* strontium thioaluminate (C222): r²SCAN+rVV10 formation energy from the elements -1.6 eV/atom
* Mg4Rh7P6 (Im-3m): GGA-PBEsol formation energy from the elements -0.8 eV/atom